Gd2NiRuO6 (P21/c) / PBE+U / magnetic moment: 0.00 μB per atom
NbAl5 (P6322), +1.6% uniaxial strain along [0001], other dimensions held / PET-MAD-S 1.6 (machine-learned potential) (remark: without LO-TO splitting) / highest zone-center phonon: 343 cm⁻¹